First-principles data

The 14 O atoms (those within 4 Å of the defect) at an O vacancy holding one H (charge -1; as H on metal; the missing O was bonded to 3 In and 1 Ga; nearest metals Ga at 1.9 Å, In at 2.4 Å, In at 2.6 Å, In at 2.7 Å and In at 3.1 Å) in amorphous indium gallium oxide with an atomic In:Ga ratio of 1:1 was studied in r2SCAN meta-GGA (remark: not checked against measurements; a learned potential made the glass; it may ionize in a larger cell; metals trap two of the electrons, and in HSE06 such forms are almost never as stable as charge +1; includes a lasting rearrangement of the glass; without the cell's charged background, about 0.2 eV higher per unit of positive charge), where its average O 1s XPS binding-energy shift (initial-state approximation, referenced to the same atoms without the defect) equals 0.21 eV.